Simulation summary

crystal; space group; system; functional; remark; spin density integrated over the atom's Voronoi cell [electrons]; net p-electron spin within the atom's projector augmented-wave sphere [electrons]; d-projected spin magnetization within the atom's PAW sphere [electrons]
o-HfO₂; Pca2₁, orthorhombic; strontium–strontium defect pair (Sr_Hf–Sr_Hf), charge 0, spin 1, about C1 symmetry, nucleus: Hf with 7 O at 2.02 to 2.27 Å, 4.01 Å from the atom with the most spin; hybrid DFT (HSE06); the electron may be partly the host's own; 0.010; 0.003; 0.006